Formula & Symmetry & System & Theory & Mean outward shift of the defect site's first shell of neighbours [Å] & Largest shift of a host atom [Å] \\
\hline
SnAlCu6 & #25 & neutral Cu vacancy (site 1 of 4), supercell of 32 atoms & PBEsol & 0.001 & 0.153 \\
GeSi2C2Sn & P3m1 & neutral Si-on-Ge antisite (site 2 of 2), 36-atom cell & r²SCAN & -0.029 & 0.030 \\